Q: What does GGA-PBEsol give for Al<sub>3</sub>Fe<sub>4</sub>Mn (P4/mmm)?
A: The B<sub>0</sub> is 202 GPa.

Q: What does SevenNet-l3i5+D3(BJ) (machine-learned potential) give for GdY3Sc4O12 (Pm)?
A: The B<sub>0</sub> is 165 GPa.

Q: What does PET-OMat-S (machine-learned potential) give for Cu<sub>3</sub>NiPt<sub>2</sub> (C2/m)?
A: The B<sub>0</sub> is 181 GPa.

Q: What does GGA-PBEsol give for Sc<sub>4</sub>BBi<sub>2</sub> (I4/mmm)?
A: The B<sub>0</sub> is 71 GPa.

Task: estimate the GGA-PBEsol result for Sn<sub>2</sub>CdPbS<sub>4</sub> (C2/m).
Answer: B<sub>0</sub> 59 GPa

Task: estimate the MACE-MPA-0 (machine-learned potential) result for ordered Al<sub>0.25</sub>Ga<sub>0.75</sub>O (C2).
Answer: B<sub>0</sub> 90 GPa

Q: What does EAM (force field) give for Ag<sub>3</sub>Pt (R-3m)?
A: The B<sub>0</sub> is 128 GPa.

Q: What does GGA-PBEsol give for NiCo<sub>5</sub>Mn<sub>4</sub> (P4/mmm)?
A: The B<sub>0</sub> is 184 GPa.

Q: What does SevenNet-l3i5 (machine-learned potential) give for Tl<sub>2</sub>LaRbBr<sub>6</sub> (R3)?
A: The B<sub>0</sub> is 13 GPa.

Task: estimate the SevenNet-l3i5 (machine-learned potential) result for Mo<sub>5</sub>W<sub>2</sub>C<sub>7</sub> (P-6m2).
Answer: B<sub>0</sub> 382 GPa

Task: estimate the MACE-MPA-0 (machine-learned potential) result for Np<sub>2</sub>NSb (R-3m).
Answer: B<sub>0</sub> 84 GPa

Task: estimate the MACE-MPA-0 (machine-learned potential) result for Cu<sub>2</sub>Pd<sub>5</sub>NiMn<sub>4</sub> (I4/mmm).
Answer: B<sub>0</sub> 146 GPa